Simulation summary

Calculations on PdCu4Al4Sn (space group Cm) with GGA-PBE yield an electronic density of states near the Fermi level (within about 0.4 eV) of 0.221 states/eV per atom.

Calculations on the (11-20) surface of Al3PAs2 (space group P3m1) (7.9 Å film) with HSEsol yield an ionization potential of 6.00 eV.

With SCAN, we obtain for a two-dimensional structure of ordered MoTe0.5S1.5 a calculated electronic band gap of 1.57 eV.

With GGA-PBEsol, we obtain for a film, in (111) orientation, of NiCu3 (t ≈ 8 Å, outermost Cu atoms replaced with Co) (remark: doubtful) a net magnetic moment μ of 0.74 μB per atom.

With SCAN, we obtain for the Al2GaPAs2(11-20) surface (space group No. 156) (4.0 Å thick film) an electron affinity χ of 3.71 eV.

Calculations on CaCdO2 (space group No. 115) with GGA-PBEsol yield a lattice parameter a of 3.748 Å and a unit-cell parameter c of 4.741 Å.

Calculations on Ge substituting for Si in AlTaCSi (space group R3m) (1 in 7) with GGA-PBE yield a substitution energy of 0.03 eV.

With HSE, we obtain for the CuBiSeO(100) surface (space group No. 129) (7.7 Å thick film) an ionization potential of 4.67 eV.

With GGA-PBE, we obtain for the ordered Mg0.6Zn0.4O(100) surface (space group No. 12) (8.7 Å thick film) a calculated E_g^dir of 0.244 eV.

Calculations on the Si2CGe(11-20) surface (space group No. 156) (5.1 Å thick film) with GGA-PBE (remark: doubtful: it includes the strain energy of another functional's geometry) yield a surface energy σ of 0.54 J m-2.

With revPBE, we obtain for a neutral vacant hafnium site (Va_Hf) in a sheet of HfNI (-2% in-plane biaxial strain, 24-atom supercell, referenced to the pure elements) (remark: doubtful: it includes the strain energy of another functional's geometry) a formation energy E_f of 8.20 eV.

With GGA-PBEsol, we obtain for SnGeSi4 (space group No. 2) a lattice parameter a of 6.905 Å, a b of 6.911 Å, a unit-cell parameter c of 6.920 Å, a D_calc of 3.736 g/cm3, a mean nearest-neighbour distance of 2.392 Å and a mean nearest-neighbour (NN) distance of tin for a coordination number of 4 of 2.591 Å.